[DFT (r2SCAN)] Ti3Nb4Mo2 (C2/m, No. 12): elastic stiffness constant C11 = 199 GPa, elastic stiffness constant C12 = 137 GPa, elastic stiffness constant C13 = 132 GPa, elastic stiffness constant C22 = 252 GPa, elastic stiffness constant C23 = 127 GPa, elastic stiffness constant C33 = 233 GPa
[r2SCAN+rVV10] C6H10N8O12Sr (C2/c, No. 15): elastic stiffness constant C44 = 3.9 GPa, elastic stiffness constant C55 = 15.4 GPa, elastic stiffness constant C66 = 12.0 GPa, elastic stiffness constant C15 = 3.9 GPa, elastic stiffness constant C25 = 1.0 GPa, elastic stiffness constant C35 = -1.9 GPa
[DFT (r2SCAN)] Ba4ZnIn3 (P4/mmm, No. 123): elastic stiffness constant C11 = 35.6 GPa, elastic stiffness constant C12 = 17.8 GPa, elastic stiffness constant C13 = 18.4 GPa, elastic stiffness constant C33 = 36.6 GPa, elastic stiffness constant C44 = 21.4 GPa, elastic stiffness constant C66 = 21.7 GPa
[DFT (r2SCAN)] Ca3Pd8Au (R3m): elastic stiffness constant C11 = 169 GPa, elastic stiffness constant C12 = 84.7 GPa, elastic stiffness constant C13 = 73.0 GPa, elastic stiffness constant C33 = 183 GPa, elastic stiffness constant C44 = 30.5 GPa, elastic stiffness constant C14 = -3.7 GPa
[DFT (r2SCAN)] LiErSn (P63mc, No. 186): elastic stiffness constant C11 = 122 GPa, elastic stiffness constant C12 = 26.8 GPa, elastic stiffness constant C13 = 32.6 GPa, elastic stiffness constant C33 = 104 GPa, elastic stiffness constant C44 = 54.0 GPa
[r2SCAN+rVV10] C6H8BaO10S2 (P-1, No. 2): elastic stiffness constant C45 = 3.9 GPa, elastic stiffness constant C46 = 1.5 GPa, elastic stiffness constant C56 = 3.4 GPa
[DFT (r2SCAN)] WRh5Zn4 (P4/mmm, No. 123): elastic stiffness constant C11 = 315 GPa, elastic stiffness constant C12 = 146 GPa, elastic stiffness constant C13 = 195 GPa, elastic stiffness constant C33 = 247 GPa, elastic stiffness constant C44 = 134 GPa, elastic stiffness constant C66 = 108 GPa
[DFT (r2SCAN)] perovskite LiEuH3: elastic stiffness constant C11 = 118 GPa, elastic stiffness constant C12 = 13.9 GPa, elastic stiffness constant C44 = 52.8 GPa
[r2SCAN+rVV10] NiRhSe4 (P2/m, No. 10): elastic stiffness constant C44 = 39.9 GPa, elastic stiffness constant C55 = 11.6 GPa, elastic stiffness constant C66 = 17.1 GPa, elastic stiffness constant C15 = 2.7 GPa, elastic stiffness constant C25 = -4.0 GPa, elastic stiffness constant C35 = 1.5 GPa
[DFT (r2SCAN)] Ca2Zn7Ga (P-4m2, No. 115): elastic stiffness constant C11 = 93.0 GPa, elastic stiffness constant C12 = 29.9 GPa, elastic stiffness constant C13 = 60.5 GPa, elastic stiffness constant C33 = 84.6 GPa, elastic stiffness constant C44 = 29.9 GPa, elastic stiffness constant C66 = 26.4 GPa
[DFT (r2SCAN)] La3CoRu (P21/m, No. 11): elastic stiffness constant C44 = 20.3 GPa, elastic stiffness constant C55 = 12.5 GPa, elastic stiffness constant C66 = 14.3 GPa, elastic stiffness constant C15 = -1.1 GPa, elastic stiffness constant C25 = 3.9 GPa, elastic stiffness constant C35 = -2.3 GPa
[r2SCAN+U] Ag3FeV2O8 (C2/c, No. 15): elastic stiffness constant C11 = 159 GPa, elastic stiffness constant C12 = 86.4 GPa, elastic stiffness constant C13 = 79.1 GPa, elastic stiffness constant C22 = 137 GPa, elastic stiffness constant C23 = 89.5 GPa, elastic stiffness constant C33 = 121 GPa
[DFT (r2SCAN)] LaRuSi3 (I4mm, No. 107): elastic stiffness constant C11 = 199 GPa, elastic stiffness constant C12 = 70.1 GPa, elastic stiffness constant C13 = 82.7 GPa, elastic stiffness constant C33 = 215 GPa, elastic stiffness constant C44 = 68.5 GPa, elastic stiffness constant C66 = 65.7 GPa
[r2SCAN+rVV10] Mn2NbS6 (C2/m): elastic stiffness constant C44 = 40.7 GPa, elastic stiffness constant C55 = 36.5 GPa, elastic stiffness constant C66 = 27.7 GPa, elastic stiffness constant C15 = 12.5 GPa, elastic stiffness constant C25 = 6.0 GPa, elastic stiffness constant C35 = 33.5 GPa
[r2SCAN+rVV10] In2P2S6 (Pc, No. 7): elastic stiffness constant C46 = 0.8 GPa
[DFT (r2SCAN)] Ca2AuAl7 (P4mm, No. 99): elastic stiffness constant C11 = 113 GPa, elastic stiffness constant C12 = 49.8 GPa, elastic stiffness constant C13 = 40.0 GPa, elastic stiffness constant C33 = 158 GPa, elastic stiffness constant C44 = 50.5 GPa, elastic stiffness constant C66 = 41.7 GPa
[DFT (r2SCAN)] YAg3Al2 (Cmmm, No. 65): elastic stiffness constant C11 = 174 GPa, elastic stiffness constant C12 = 60.4 GPa, elastic stiffness constant C13 = 52.0 GPa, elastic stiffness constant C22 = 159 GPa, elastic stiffness constant C23 = 69.7 GPa, elastic stiffness constant C33 = 197 GPa
[DFT (r2SCAN)] Y2Si3 (Cmcm, No. 63): elastic stiffness constant C11 = 142 GPa, elastic stiffness constant C12 = 41.4 GPa, elastic stiffness constant C13 = 67.8 GPa, elastic stiffness constant C22 = 195 GPa, elastic stiffness constant C23 = 69.5 GPa, elastic stiffness constant C33 = 161 GPa
[r2SCAN+U] BaCr4Sb2O12 (I4/m, No. 87) (remark: elastically unstable): elastic stiffness constant C11 = 176 GPa, elastic stiffness constant C12 = 152 GPa, elastic stiffness constant C13 = 88.6 GPa, elastic stiffness constant C33 = 341 GPa, elastic stiffness constant C44 = 78.5 GPa, elastic stiffness constant C66 = 51.5 GPa
[r2SCAN+U] FeV(PO4)2F2 (P-1): elastic stiffness constant C45 = 29.1 GPa, elastic stiffness constant C46 = 25.3 GPa, elastic stiffness constant C56 = 17.4 GPa
[DFT (r2SCAN)] TaNi4Ga (C2/m, No. 12): elastic stiffness constant C11 = 357 GPa, elastic stiffness constant C12 = 169 GPa, elastic stiffness constant C13 = 118 GPa, elastic stiffness constant C22 = 335 GPa, elastic stiffness constant C23 = 142 GPa, elastic stiffness constant C33 = 378 GPa
[DFT (r2SCAN)] SrCa2Cu6 (P6/mmm, No. 191): elastic stiffness constant C11 = 104 GPa, elastic stiffness constant C12 = 51.7 GPa, elastic stiffness constant C13 = 40.2 GPa, elastic stiffness constant C33 = 59.2 GPa, elastic stiffness constant C44 = 28.0 GPa
[DFT (r2SCAN)] BaCaP4O12 (P21/c): elastic stiffness constant C11 = 94.4 GPa, elastic stiffness constant C12 = 17.4 GPa, elastic stiffness constant C13 = 23.4 GPa, elastic stiffness constant C22 = 61.9 GPa, elastic stiffness constant C23 = 36.6 GPa, elastic stiffness constant C33 = 70.9 GPa
[DFT (r2SCAN)] cadmium chlorapatite (Cd5(PO4)3Cl): elastic stiffness constant C11 = 135 GPa, elastic stiffness constant C12 = 57.6 GPa, elastic stiffness constant C13 = 88.0 GPa, elastic stiffness constant C33 = 210 GPa, elastic stiffness constant C44 = 29.0 GPa
[DFT (r2SCAN)] TmPtAl (Pnma, No. 62): elastic stiffness constant C11 = 179 GPa, elastic stiffness constant C12 = 93.2 GPa, elastic stiffness constant C13 = 98.7 GPa, elastic stiffness constant C22 = 207 GPa, elastic stiffness constant C23 = 102 GPa, elastic stiffness constant C33 = 187 GPa
[r2SCAN+rVV10] C16H16CdO10S (C2, No. 5): elastic stiffness constant C11 = 40.6 GPa, elastic stiffness constant C12 = 14.2 GPa, elastic stiffness constant C13 = 11.7 GPa, elastic stiffness constant C22 = 24.0 GPa, elastic stiffness constant C23 = 15.3 GPa, elastic stiffness constant C33 = 25.7 GPa
[DFT (r2SCAN)] NdZnSbO (P4/nmm, No. 129): elastic stiffness constant C11 = 160 GPa, elastic stiffness constant C12 = 32.1 GPa, elastic stiffness constant C13 = 41.0 GPa, elastic stiffness constant C33 = 94.1 GPa, elastic stiffness constant C44 = 16.1 GPa, elastic stiffness constant C66 = 32.6 GPa
[r2SCAN+U+rVV10] C6H20CuNiO16 (P-1, No. 2): elastic stiffness constant C45 = -0.5 GPa, elastic stiffness constant C46 = -1.6 GPa, elastic stiffness constant C56 = -1.6 GPa
[DFT (r2SCAN)] Y4RuIr (C2/c): elastic stiffness constant C46 = 1.3 GPa
[DFT (r2SCAN)] ScHfFeCo (F-43m, No. 216): elastic stiffness constant C11 = 252 GPa, elastic stiffness constant C12 = 59.7 GPa, elastic stiffness constant C44 = 65.4 GPa
[DFT (r2SCAN)] TiMnAu6 (C2/m, No. 12): elastic stiffness constant C11 = 213 GPa, elastic stiffness constant C12 = 138 GPa, elastic stiffness constant C13 = 112 GPa, elastic stiffness constant C22 = 181 GPa, elastic stiffness constant C23 = 131 GPa, elastic stiffness constant C33 = 210 GPa
[DFT (r2SCAN)] Y2Rh2Al3 (C2/m): elastic stiffness constant C44 = 88.2 GPa, elastic stiffness constant C55 = 58.5 GPa, elastic stiffness constant C66 = 33.1 GPa, elastic stiffness constant C15 = -0.3 GPa, elastic stiffness constant C25 = -3.8 GPa, elastic stiffness constant C35 = 27.8 GPa